In experiments on unstrained ZnTa2O6 (Pbcn), the band gap is 4.36 eV. According to hybrid DFT (HSE06), ZnTa2O6 (P42/mnm) (+1.5% biaxial strain in the (100) plane) has a calculated electronic band gap of 4.35 eV.
According to TM, PbCd<sub>4</sub>Se<sub>5</sub> (Imm2, orthorhombic) (ε_[001] = -3%, uniaxial) has a calculated electronic band gap of 1.37 eV.
According to DFT (PBEsol), V<sub>3</sub>Ta<sub>2</sub>Al (P4/mmm, tetragonal) has a calculated electronic band gap of 0.00 eV.
At the HSE06+D3(BJ) level, Sc<sub>2</sub>Si<sub>4</sub>O<sub>11</sub> (P-1, triclinic) (at a pressure of 3 GPa) shows a calculated electronic band gap of 6.03 eV.